Calculated properties

| compound | space group | case | theory | remark | result |
|---|---|---|---|---|---|
| amorphous indium zinc oxide with an atomic In:Zn ratio of 5:1 | - | O atom (bonded to 2 In and 2 Zn; 3.72 Å from the defect) at interstitial H (charge +1; as a hydroxyl; nearest metals Zn at 2.3 Å, Zn at 2.3 Å, In at 2.5 Å, In at 2.6 Å and In at 2.7 Å) | DFT (r2SCAN) | such values missed their lab check; a learned potential made the glass | ¹⁷O C_Q 1.56 MHz; asymmetry parameter of the nuclear quadrupole interaction 0.52 |
| Mo(acac)3* -> Mo(acac)2* + acac* on Mo(110), acac precoverage 1.1 per nm² | - | 1.75 nm² cell, acac: acetylacetonate | harmonic transition-state theory on r2SCAN+rVV10//rev-vdW-DF2 | the same calculation in rev-vdW-DF2 missed its lab check on clean surfaces' barriers; the barrier may be far too high, as the path may not begin at the reactant's lowest pose; the layer rearranges into a higher form than its reference, and a lower one may exist; close to its periodic image, so may depend on the cell's size; the search may have missed a lower arrangement of the layer; no saddle, and the path may rise further; may be too fast, as any rise to the separated fragments isn't counted | log10 of the reactive sticking probability at 300 °C, assuming no blocking by the layer 0.0 |
| InAl3P4 | P-43m | Ir on In's site, an ordered alloy | hybrid DFT (HSE06) | spin-orbit coupling matters here, and is left out; less sure for a partly filled d or f shell; the host's gap may be too narrow | (+/2+) level relative to the valence band maximum 0.31 eV; (+/2+) level's depth below the conduction band minimum 2.09 eV; (0/+) level relative to the valence band maximum 0.95 eV; (0/+) level's depth below the conduction band minimum 1.45 eV; (-/0) level relative to the valence band maximum 1.40 eV; (-/0) level's depth below the conduction band minimum 1.01 eV |
| aqueous etch step in which HF2⁻ breaks the Si-O bond of the Al-silicate cluster SiF3-OAl(OH)2(H2O) | - | microsolvated by 3 extra waters, 1 mol/L etchant, associative route, not the most favorable path found | ωB97M-V/C-PCM//B3LYP-D4 | this method missed its lab check; the metal has fewer neighbors than in many solids, so may react far more easily than its film; the metal may hold too few waters; forms with a further bridge, which can be much lower, were left out | activation free energy at 25 °C (largest rise from the reactants or any earlier minimum) 55.7 kJ mol⁻¹ |
| sp²-hybridized amorphous BN | - | reaction B-N + HCl → B-Cl + H-N of one molecule with one B-N bond, bond selected as typical, B–N distance 1.46 Å, first shell of 3 N for the attacked B and 3 B for the leaving N, B–N–B angles involving the bond 121°, 129° | PBE0-D3(BJ) on r2SCAN+rVV10 geometries | the glass is a bond-switching model; the molecule splits at another bond first | computed Γ–Γ gap of the periodic cell in the product configuration 4.26 eV |
| bare Cu(111) | - | C atom (bonded to 3 H and N) of intact adsorbed HNEtMe, coverage 1.14 per nm² | r2SCAN on r2SCAN+rVV10 geometries | - | ground-state partial charge on C from Bader analysis 0.28 e; Q_Bader of C (final state, incl. core-hole charge) -0.81 e; Bader electrons gained by the adsorbate upon core-hole creation (overestimates the charge transfer) 0.36 |
| reactant complex of the gas-phase abstraction MoH2(EtCp)2 + CH3 → MoH(EtCp)2 + CH4 | - | multiplicity: doublet | PW6B95-D3(BJ)//ωB97X-D3(BJ) | not checked against measurements | ΔH(298 K) relative to separated reactants -2.7 kJ mol⁻¹ |
| interstitial O in the near-interface region of the Al2O3/GaN(0001) system | - | 3.8 Å into amorphous Al2O3 from interface 1 (Ga face, (0001), of GaN against Al2O3), bonded to 2 Al + 1 O at charge 0 and to 3 Al at charge -2 | TASK | one site in one model; shallow levels aren't counted | stable charge state at the VBM of GaN 0.00 e; most stable defect charge when the Fermi energy is at the bottom of the GaN conduction band -2 e |
| InP(110) slab, initially bare, with Br surface coverage of 16.3 atoms per square nanometre | - | reaction 1/2 Br2(g) → Br(surface), surface area of 1.47 nm² per cell | r2SCAN+rVV10 | this method missed its lab check on metals; a lower structure may exist; a rebuilt layer, which a real surface needn't reach | integral reaction energy at this coverage, averaged from zero coverage -1.30 eV; mean reaction energy between 12.2 nm⁻² and this coverage -0.93 eV |
| charge-compensated Gd-doped tetragonal Hf0.25Zr0.75O2 (P42/nmc) with Gd on 6.25% of cation sites and vacancies on 1.56% of O sites | - | fully relaxed, single Zr23Hf7Gd2O63 SQS | HSE06 on r2SCAN+rVV10 geometries | not checked against measurements; 4f levels left out | computed band gap (counting any defect levels) 5.7 eV |
| clean monoclinic HfO2(001) surface | - | C atom (bonded to H and 2 C) of intact adsorbed hexafluoroacetylacetone (enol), surface concentration Γ = 0.95 nm⁻² | HSE06 ΔSCF on r2SCAN+rVV10 geometries | not checked against measurements; the surface is metastable, as it has a lower form; at best metastable, as a reacted form is lower; a bond of the surface opens | chemical shift ΔE_b of the C 1s binding energy relative to the C site bonded to H and 2 C in gas-phase hfacH -1.35 eV |
| Ge(111), with one H on each top Ge atom | - | etch step (*Ge)GeCl3 + HF(g) → *GeH + GeCl3F(g) (HF breaking the last Ge-Ge back bond), 1.25 nm² cell | r2SCAN+rVV10 | - | zero-point contribution to the activation barrier measured from the adsorbed reactant -0.14 eV; zero-point vibrational energy (ZPVE) contribution to the transition state energy relative to isolated reactants -0.09 eV; ZPE correction to E_ads (before reaction) 0.05 eV; ZPE correction to the reaction energy (separated reactants → separated products) 0.00 eV |
| parallel bilayer GaSe sliding from the AbbA BccB to the AbbA CaaC configuration | - | vertical pressure P_z = 1 GPa, site labels in bottom-up order, uppercase anions | optB86b-vdW | not checked against measurements | a (fixed at the monolayer value) 3.773 Å; change in the electrostatic potential step (top vacuum minus bottom vacuum) 66.0 mV; switchable 2D polarisation (half the magnitude of the change in vertical dipole per unit area) 0.292 pC/m; C11 component of the monolayer's 2D stiffness tensor 73.6 N/m; C12 component of the monolayer's 2D stiffness tensor 16.7 N/m |
| gaseous SnCpMe3 | - | name: (cyclopentadienyl)trimethyltin | G0W0@ωB97X-D3(BJ)//ωB97X-D3(BJ) | not checked against measurements | binding energy of occupied level 8, counted from the highest, with levels of like energy grouped 14.2 eV; binding energy of occupied level 9, counted from the highest, with levels of like energy grouped 15.2 eV; binding energy of occupied level 10, counted from the highest, with levels of like energy grouped 17.0 eV; binding energy of occupied level 11, counted from the highest, with levels of like energy grouped 17.6 eV; binding energy of occupied level 12, counted from the highest, with levels of like energy grouped 21.8 eV; binding energy of occupied level 13, counted from the highest, with levels of like energy grouped 21.9 eV |
| reaction Al(Me-amd)I2* → Al(Me-amd)I* + I* on Al-terminated NiAl(100) | - | Me-amd: N,N'-dimethylacetamidinate | harmonic transition-state theory on r2SCAN+rVV10//rev-vdW-DF2 | the same calculation in rev-vdW-DF2 missed its lab check on barriers; a bond is so stretched that an adsorbate may be little more than its pieces; close to its periodic image, so may depend on the cell's size; no saddle was found on the path | 200 °C forward rate constant, log10(k/s⁻¹) 11.3; 300 °C forward rate constant, log10(k/s⁻¹) 11.7; 400 °C forward rate constant, log10(k/s⁻¹) 11.9 |
| SiO2(101) (α-cristobalite, 4.9 single silanols/nm²) | - | band of the bend of OH bonded to Si (mixed with the Si-O stretch of OH bonded to Si; motion of the slab's own bonds; the lower in wavenumber of 2 such; 2 modes per cell) at the reacting site before the step Zn-O-H* + HfCl4 → Zn-O-HfCl3* + HCl (earlier: ZnMe2 binds at O-H and loses Me as CH4, then H2O replaces the grafted group's Me with OH, releasing CH4), in-plane cell area of 1.6 nm² | rev-vdW-DF2 | such values missed their lab check in r2SCAN+rVV10 | intensity-weighted average harmonic wavenumber 975 cm⁻¹ |
| N_O in amorphous In-Ga-Zn-O (In:Ga:Zn = 1:4:1) | - | site: O, original bonds: O–Ga 1.85 Å, O–Ga 1.91 Å, O–Ga 2.01 Å | DFT (r2SCAN) | a learned potential made the glass; not checked against measurements, and a related check on crystals missed; a single hole may be bound too weakly; one site in one model; includes a lasting rearrangement of the glass | (-/0) level's depth below the conduction band minimum 0.71 eV; (-/0) level relative to the valence band maximum 0.85 eV |
| reaction Rh(hfac)(CO)2* + O* → Rh(CF3C(O)CC(CF3)O)(CO)2* + OH* on Rh(211) precovered with 5.6 O per nm² | - | 1.78 nm² cell, hfac: hexafluoroacetylacetonate | RPBE//rev-vdW-DF2 | the layer rearranges into a higher form than its reference, and a lower one may exist | activation energy relative to the separately adsorbed reactants 2.82 eV |
| ordered Hf0.5Zr0.5O2 | Pc, #7 | La_Zr-V_O complex, O site, CN = 1 Hf + 2 Zr, ⟨d⟩ = 2.11 Å, M = 1 μB (q = 0) and 0 μB (q = -1) | DD-r2SCAN | the host also self-traps holes; such values missed their lab check | emission FWHM at 0 K for hole capture in charge state -1 0.49 eV |
| Nb | Im-3m, #229 | Cl bound to a monovacancy, equilibrated vacancies, P_Cl2 = 1 bar, provided no compound phase forms | PBEsol on rescaled r2SCAN geometries | not checked against measurements | log10 of the chlorine solubility (atoms per host atom) at 100 °C -15.9; log10 of the chlorine solubility (atoms per host atom) at 400 °C -10.3; log10 of the chlorine solubility (atoms per host atom) at 800 °C -7.7 |
| zinc-blende GaP | - | migration of the Ni interstitial, path: the lowest for long-range travel, charge 0 | DFT (r2SCAN) | it may have changed its form; not checked against measurements | minimum hopping barrier among orientations at ε_biaxial = +2% in the (001) plane 0.646 eV |
| a single Ga adatom on W(100) | - | - | r2SCAN+rVV10 | this method missed its lab check on metal adatoms; the program warned about an electronic state; the slab's magnetism may be an artefact | E_ad, free-atom reference (negative for exothermic adsorption) -4.846 eV |
| amorphous indium zinc oxide with an atomic In:Zn ratio of 1:5 | - | Zn atom (neighbours O at 1.90, 1.95, 1.97 and 2.04 Å; nearest metal Zn at 2.68 Å), quenched, defect-free, sample ID 6 | HSE06 ΔSCF on r2SCAN geometries | not checked against measurements; a learned potential made the glass | Zn 2p chemical shift in binding energy, referenced to the average of all Zn sites in the defect-free film -0.22 eV |
| cubic CaF2 | - | La_Ca, M_tot = 1 μ_B at q = 0, M_tot = 0 μ_B at q = -1, metastable state at q = 0 | hybrid DFT (HSE06) | such energies were too low in their lab check | vertical optical transition energy for electron ionization at q = -1 2.27 eV; vertical emission energy for radiative hole capture at charge state -1 7.18 eV |